Calculated properties

The recoil ejection of SiBr from the surface of initially bare Si(100), with buckled dimers (p(2×2)), then modified (added Br: 6.8 per nm²) (kick along the outward normal to the group SiBr as a whole, which has 3 Si-Si bonds to the surface and whose Si lies 2.10 Å below the highest atom, 1.18 nm² cell at 0 K, one trajectory after a recoil of 16.57 eV) was studied in r²SCAN molecular dynamics, where its peak restoring force F_max on SiBr equals 4.72 eV/Å, its distance risen by the SiBr when the restoring force peaks equals 1.20 Å, its off-normal angle of the SiBr trajectory as it gets clear of the surface equals 6 deg, its E_trans,∥(SiBr) on clearing the surface equals 0.08 eV, its E_kin (rot. + vib.) of the outgoing SiBr as it escapes the surface equals 0.28 eV and its E_kin of the slab at the instant the ejected SiBr clears the surface equals 0.90 eV.